{"formula": "ZrN (zirconium nitride)", "sg": "Fm-3m, cubic", "case": "relaxed (110)[1-10] shear, constant hydrostatic P = 8 GPa, stress and strain measured from the pressurized state", "xc": "r²SCAN", "enthalpy per atom relative to the unsheared state at a shear strain of 1.4% [meV per atom]": 1.7, "enthalpy per atom relative to the unsheared state at a shear strain of 3.5% [meV per atom]": 10.8, "enthalpy per atom relative to the unsheared state at a shear strain of 7% [meV per atom]": 43.2, "enthalpy per atom relative to the unsheared state at a shear strain of 10.5% [meV per atom]": 95.4}
{"formula": "Ru (ruthenium)", "sg": "Fm-3m, cubic", "case": "uniaxial tension along [111] superimposed on a constant hydrostatic pressure of 8 GPa, other stress components relaxed, stress and strain relative to the hydrostatic state", "xc": "r²SCAN", "strain enthalpy at 1% tensile strain [meV per atom]": 2.6, "strain enthalpy at 2.5% tensile strain [meV per atom]": 16.0}
{"formula": "WC (tungsten carbide)", "sg": "P-6m2, hexagonal", "case": "structure type WC, [0001] tensile test with a constant 2 GPa equal triaxial tensile prestress, otherwise relaxed, stress and strain zeroed after prestressing", "xc": "r²SCAN", "strain enthalpy at 1% tensile strain [meV per atom]": 3.0, "strain enthalpy at 2.5% tensile strain [meV per atom]": 18.1, "strain enthalpy at 5% tensile strain [meV per atom]": 68.9, "strain enthalpy at 7.5% tensile strain [meV per atom]": 147.5, "strain enthalpy at 10% tensile strain [meV per atom]": 249.5}
{"formula": "ZnO (zinc oxide)", "sg": "P6_3mc, hexagonal", "case": "wurtzite phase, tensile loading in the [0001] direction under 4 GPa constant confining pressure, remaining stresses relaxed, stress and strain measured from the hydrostatically compressed state", "xc": "r²SCAN", "strain enthalpy at 15% tensile strain [meV per atom]": 138.1, "strain enthalpy at 17.5% tensile strain [meV per atom]": 189.4, "strain enthalpy at 18.8% tensile strain [meV per atom]": 217.3, "strain enthalpy at 20% tensile strain [meV per atom]": 245.8, "strain enthalpy at 21.2% tensile strain [meV per atom]": 274.0, "strain enthalpy at 22.5% tensile strain [meV per atom]": 292.4}